Simulation summary

| Crystal | Symmetry | Theory | Remark | Enthalpy of formation [eV/atom] |
|---|---|---|---|---|
| trigonal ordered Ga$_{0.5}$Al$_{0.5}$P$_{0.75}$Sb$_{0.25}$ | P3m1, no. 156 | DFT (LDA) | doubtful: it includes the strain energy of another functional's geometry | -0.38 |
| HfAuAl | P63/mmc | DFT (r2SCAN) | - | -0.58 |